ScNi<sub>5</sub> [F-43m] / TPSS / electronic density of states near the Fermi level (within about 0.2 eV): 1.391 states/eV per atom
SrNiGaGe2 [I4mm], on the lattice of SrNiSnGe2 / AM05 / electronic density of states near the Fermi level (within about 0.2 eV): 0.352 states/eV per atom
Ti2TaNbGe2 [P-4m2] / optB86b-vdW / electronic density of states near the Fermi level (within about 0.2 eV): 0.624 states/eV per atom
SrMgCu<sub>2</sub>Ag<sub>2</sub> [P-3m1] / r²SCAN / electronic density of states near the Fermi level (within about 0.2 eV): 0.388 states/eV per atom
WC-type molybdenum monocarbide, ε<sub>biax</sub> = -2% in the (0001) plane / r²SCAN / electronic density of states near the Fermi level (within about 0.2 eV): 0.190 states/eV per atom / mean carrier speed at the Fermi energy: 5.838 10⁵ m/s / total energy per atom referenced to zero strain: 21.55 meV per atom / mean in-plane stress (negative in compression): -17.50 GPa
BaSrZnSi [R3m] / HSE / electronic density of states near the Fermi level (within about 0.2 eV): 0.333 states/eV per atom / mean carrier speed at the Fermi energy: 2.655 10⁵ m/s
YNi<sub>2</sub>In<sub>4</sub> [I4/mmm] / HSE / electronic density of states near the Fermi level (within about 0.2 eV): 0.389 states/eV per atom
Ge<sub>2</sub>MnSe<sub>4</sub> [R-3m], at 1 GPa / DFT-LDA / electronic density of states near the Fermi level (within about 0.2 eV): 0.466 states/eV per atom / degree of spin polarisation around E<sub>F</sub>: 29.92 % / maximum local spin moment: 3.468 μ_B
Mg<sub>2</sub>ScPd<sub>3</sub> [P4/mmm], -1.5% [110] uniaxial strain / AM05 / electronic density of states near the Fermi level (within about 0.2 eV): 0.459 states/eV per atom / uniaxial stress σ (positive in tension): -2.174 GPa
KRbAuBr<sub>3</sub>Cl [Pm] / SOGGA11 / electronic density of states near the Fermi level (within about 0.2 eV): 0.652 states/eV per atom
TaMo<sub>2</sub>Ga [P4/mmm] / HSE / electronic density of states near the Fermi level (within about 0.2 eV): 0.480 states/eV per atom / mean carrier speed at the Fermi energy: 4.531 10⁵ m/s / isotropic shear modulus μ (Hill approximation): 105.9 GPa / E<sub>VRH</sub>: 274.0 GPa / elastic tensor component C<sub>11</sub>: 326.9 GPa / elastic tensor component C<sub>12</sub>: 169.9 GPa
full-Heusler LuPd<sub>2</sub>Sn, strained +2.25% in shear between [001] and [110] / r2SCAN+SOC / electronic density of states near the Fermi level (within about 0.2 eV): 0.408 states/eV per atom / mean carrier speed at the Fermi energy: 6.022 10⁵ m/s / total energy per atom referenced to zero strain: 1.143 meV per atom / stress in shear: 0.924 GPa
InGa4P2Sb3 [R3m] / LAK / electronic density of states near the Fermi level (within about 0.2 eV): 0.023 states/eV per atom
Ni3Pd [I4/mmm], on the lattice of Pt3Pd / HSE / electronic density of states near the Fermi level (within about 0.2 eV): 0.579 states/eV per atom / degree of spin polarisation around E<sub>F</sub>: -63.04 % / maximum local spin moment: 1.246 μ_B
TiNbMoP3 [R3] / GGA-PBEsol / electronic density of states near the Fermi level (within about 0.2 eV): 0.196 states/eV per atom / isotropic shear modulus μ (Hill approximation): 125.9 GPa / E<sub>VRH</sub>: 310.7 GPa / elastic tensor component C<sub>11</sub>: 285.6 GPa / elastic tensor component C<sub>12</sub>: 102.1 GPa / elastic tensor component C<sub>13</sub>: 153.5 GPa
MgYZn4 [Immm] / DFT-LDA / electronic density of states near the Fermi level (within about 0.2 eV): 0.460 states/eV per atom